{"compound": "rock-salt TaC", "space_group": "Fm-3m, No. 225", "system": "-2.4% biaxial strain in the (111) plane", "method": "AM05", "computed Eg [eV]": 0.00}
{"compound": "MnY2Mg2S6", "space_group": "C2/m, No. 12", "method": "DFT (PBEsol)", "computed Eg [eV]": 0.51}